First-principles data

## hydroxylated ($\bar{1}$11) face of monoclinic-phase HfO$_{2}$ bearing 2.3 terminal and 2.3 bridging OH groups per square nanometer, Hf atom (bonded to 4 Cl, and to 2 O of the surface) of intact adsorbed HfCl4, coverage 0.76 per nm²
PBEsol ΔSCF on r2SCAN+rVV10 geometries results
remark: not checked against measurements; partly dissociated, with a bond stretched by over 18%; at best metastable, as a reacted form is lower; a bond of the surface opens; less sure for a transition metal in a compound
core-level Hf 4f7/2 binding-energy shift (relative to Hf bonded to 4 Cl in gaseous HfCl4): -2.30 eV